Computed values

| crystal | system | functional | remark | result |
|---|---|---|---|---|
| HfO2(-111) (monoclinic, clean surface) | C atom (bonded to 3 H and In; C-In 2.16 Å) of intact adsorbed InMe3, adsorbate coverage of 0.76 per nm² | r²SCAN ΔSCF on r²SCAN+rVV10 geometries | not checked against measurements | shift in carbon 1s binding energy from that of carbon bonded to 3 H and In in trimethylindium vapour -0.76 eV; initial-state part of the C 1s shift (relative to C bonded to 3 H and In in gaseous InMe3) 0.13 eV; final-state (screening) part of the C 1s shift (relative to C bonded to 3 H and In in gaseous InMe3) -0.89 eV |
| a-Si3N4 with 4.3 NH2 sites and 4.3 NH sites per nm² of surface | C atom (bonded to 3 H and C) of intact adsorbed butanal, adsorbate coverage of 0.86 per nm² | HSE06 ΔSCF on r²SCAN+rVV10 geometries | not checked against measurements; one small patch, and a learned potential made the glass; the surface is metastable, as it has a lower form; at best metastable, as a reacted form is lower | core-level C 1s binding-energy shift (relative to C bonded to 3 H and C in gaseous butanal) -1.09 eV |
| 0.5 ML O(3-fold hollow)/Mo(110)-(2×1) | C atom (bonded to H and 2 C) of intact adsorbed hexafluoroacetylacetone (enol), adsorbate coverage of 0.89 per nm² | RPBE ΔSCF on r²SCAN+rVV10 geometries | not checked against measurements; at best metastable, as a reacted form is lower | core-level C 1s binding-energy shift (relative to C bonded to H and 2 C in gaseous Hhfac, after adding the adsorbate-free surface's work function) -2.49 eV |
| α-cristobalite SiO2(101) with 4.9 Q³ silanols/nm² | C atom (in a molecule with no bond to the surface; bonded to 2 H and 2 C; C-C 1.49 to 1.52 Å) of intact adsorbed butanal, adsorbate coverage of 0.61 per nm² | HSE06 ΔSCF on r²SCAN+rVV10 geometries | not checked against measurements; at best metastable, as a reacted form is lower | core-level C 1s binding-energy shift (relative to C bonded to 2 H and 2 C in gaseous butanal, 1.50 and 1.52 Å from its heavy neighbours) 0.10 eV |
| bare Si(100) in the p(2×2) buckled-dimer reconstruction | C atom (in C5H7O; bonded to 2 C, and to Si of the surface) of reacted acetylacetone (enol) (split into C5H7O (on Si) and OH (on Si)), adsorbate coverage of 0.85 per nm² | PBEsol ΔSCF on r²SCAN+rVV10 geometries | not checked against measurements; other products may be lower; less sure, as electrons probably drifted into a level that the hole pulls down | C 1s core-level shift relative to C bonded to O and 2 C in gas-phase Hacac (heavy-atom neighbors at 1.31, 1.38 and 1.49 Å) -3.70 eV |
| hydroxyl-terminated α-Al2O3(0001) at a bridging OH coverage of 15.3 nm⁻² | C atom (bonded to 2 H, C and Ga; one of 3 alike) of intact adsorbed GaEt3, adsorbate coverage of 0.73 per nm² | PBEsol ΔSCF on r²SCAN+rVV10 geometries | not checked against measurements | core-level C 1s binding-energy shift (relative to C bonded to 2 H, C and Ga in gaseous GaEt3) -1.57 eV |
| uncovered (0001) face of ruthenium | C atom (bonded to 3 H and Si; one of 3 alike) of intact adsorbed SiMe3(OMe), adsorbate coverage of 0.99 per nm² | r²SCAN ΔSCF on r²SCAN+rVV10 geometries | not checked against measurements; the hole is probably overscreened in this small cell; a charge-transfer final state, so the main line may lie higher | core-level C 1s binding-energy shift (relative to C bonded to 3 H and Si in gaseous SiMe3(OMe), after adding the adsorbate-free surface's work function) 0.44 eV; final-state (screening) part of the C 1s shift (relative to C bonded to 3 H and Si in gaseous SiMe3(OMe), after adding the adsorbate-free surface's work function) -1.25 eV |
| clean (110)-oriented NiAl surface | C atom (bonded to 2 C and N) of intact adsorbed aniline, adsorbate coverage of 1.08 per nm² | PBEsol ΔSCF on r²SCAN+rVV10 geometries | not checked against measurements | core-level C 1s binding-energy shift (relative to C bonded to N and 2 C in gaseous aniline, after adding the adsorbate-free surface's work function) -0.72 eV |
| 4H-SiC/SiO2 heterostructure formed on the polar faces | C atom (bonded to 1 H at 1.09 Å and 3 Si at 1.99 to 2.01 Å; 0.5 Å into the amorphous SiO2 from the interface at the Si face (0001) of 4H-SiC) in a stack | HSE06 ΔSCF | atoms' shifts narrowly missed their lab check; one small model of the interface; includes this model's interface dipole | C 1s chemical shift from the average binding energy in the bulk-like region of the 4H-SiC 0.44 eV |
| bare monoclinic ZrO2(-111) | C atom (bonded to 3 H and Si; one of 3 alike) of intact adsorbed SiMe3(NMe2), coverage 0.75 per nm² | r²SCAN ΔSCF on r²SCAN+rVV10 geometries | not checked against measurements | ΔE_B(C 1s) relative to C bound to one Si and 3 H in gaseous (CH3)3SiN(CH3)2 0.21 eV; initial-state contribution to ΔE_B(C 1s), referenced to the C site with one Si and 3 H neighbors in (CH3)3SiN(CH3)2(g) 1.08 eV; ΔBE_FS(C 1s) (final-state term, vs C bonded to 3 H and Si in gas-phase Me3SiNMe2) -0.87 eV |
| amorphous InGaZnO4 with 6.9 OH groups/nm² | C atom (bonded to 3 H and C; one of 2 alike) of intact adsorbed iPrOH, adsorbate coverage of 0.86 per nm² | HSE06 ΔSCF on r²SCAN+rVV10 geometries | not checked against measurements; one small patch, and a learned potential made the glass; the surface is metastable, as it has a lower form | core-level C 1s binding-energy shift (relative to C bonded to 3 H and C in gaseous iPrOH) -0.35 eV |